DFT results

Within DFT-HSE06, a NaPrTe2(100) slab [Fd-3m, #227] (top layer NaPrTe2, then NaPrTe2, from the bulk band edges) (remark: 4f levels left out) is found to have an IP of 5.17 eV.
an Y5Al3C4(210) slab [P4/mbm, #127] (top layer Al (out of AlC), then Y (out of Y3Al), C (out of AlC) and C and, on the other side, top layer Al (out of AlC), then Y2Al (out of Y3Al), C (out of AlC) and C) was studied in DFT-r2SCAN, where its surface energy γ̄ (mean of top and bottom surfaces) equals 1.51 J m⁻² and its mean direction-averaged surface stress (tensile positive) equals 0.5 N/m.
A S interstitial in ordered MgTe0.75S0.25 [Pmn2_1, #31] (in the growth that favours it most) was studied in r2SCAN+rVV10 with HSE06 band edges, where its defect formation energy of the +1 charge state for EF at the valence band edge equals 1.30 eV, its defect formation energy of the 0 charge state for EF at the valence band edge equals 1.96 eV, its defect formation energy of the -1 charge state for EF at the valence band edge equals 4.00 eV and its defect formation energy of the -2 charge state for EF at the valence band edge equals 6.12 eV.
Within DFT-r2SCAN, a SrLaPt2(011) slab [Amm2, #38] (top layer Sr, then Pt) is found to have a work function of 2.04 eV.